Computed values

BaRh (R-3m); r²SCAN+rVV10; Ba-site V_zz: -2.58 ×10²¹ V/m²; η of the EFG at Ba: 0.00; Ba quadrupolar coupling constant C_Q (absolute value): 14.7 MHz; highest-frequency Ba NQR line: 7.37 MHz; Rh-site V_zz: 3.45 ×10²¹ V/m²; η of the EFG at Rh: 0.00